Calculated properties

Task: estimate the PBEsol result for Ni₄GaAl₃ in No. 123.
Answer: formation energy -0.62 eV per atom

Q: What does r2SCAN give for Sr₂TiZrO₆ in No. 124 (remark: doubtful: it includes the strain energy of another functional's geometry)?
A: The formation energy is -3.50 eV per atom.

Task: estimate the r2SCAN result for VWO₅ in No. 107 (remark: doubtful: it includes the strain energy of another functional's geometry).
Answer: formation energy -2.25 eV per atom

Task: estimate the PBEsol result for InGaAsBi in Pmm2.
Answer: formation energy -0.04 eV per atom

Task: estimate the PBEsol result for KLiTaNbO₆ in No. 146.
Answer: formation energy -2.66 eV per atom

Task: estimate the LDA result for Hf₃TiS₈ in No. 10 (remark: doubtful: it includes the strain energy of another functional's geometry).
Answer: formation energy -1.62 eV per atom

Task: estimate the PBE result for Sn₂TaNb₃Ge₄Sb₂ in No. 107 (remark: doubtful: it includes the strain energy of another functional's geometry).
Answer: formation energy -0.25 eV per atom

Q: What does LDA give for SnGeO₄ in No. 164 (remark: doubtful: it includes the strain energy of another functional's geometry)?
A: The formation energy is -1.76 eV per atom.

Q: What does PET-MAD-S 1.6 (machine-learned potential) give for Li₄Cl₃Br in No. 123?
A: The formation energy is -1.71 eV per atom.

Task: estimate the r2SCAN result for Zr₂HfSnTe₈ in No. 10 (remark: doubtful: it includes the strain energy of another functional's geometry).
Answer: formation energy -0.79 eV per atom

Task: estimate the MACE-MPA-0 (machine-learned potential) result for Ba₆SiN₂Te in No. 187.
Answer: formation energy -0.64 eV per atom

Q: What does BLYP give for NaBa₂Ta₃O₁₀ in No. 123 (remark: doubtful: it includes the strain energy of another functional's geometry)?
A: The formation energy is -3.09 eV per atom.